DFT results

According to hybrid DFT (HSE06), Al4CaBaO8 in #6 has a unit-cell edge length a of 5.633 angstrom, a cell parameter along the b axis of 3.829 angstrom, a c lattice constant of 7.452 angstrom, a ρ of 4.353 g/cm^3, a mean nearest-neighbour (NN) spacing of 1.966 angstrom and a lattice parameter β (conventional cell) of 101.2 degrees.

At the r2SCAN-L level, LiY2Cu2 in P4/mbm (remark: doubtful) shows a N(E) within ~0.2 eV of EF of 0.880 states/eV per atom.

At the mBJ level, CO in Pnma (at 2 GPa) shows a me* of 1.41 m_e.

At the hybrid DFT (HSE06) level, VScSb in #139 shows a V/N of 19.2 Å3/atom.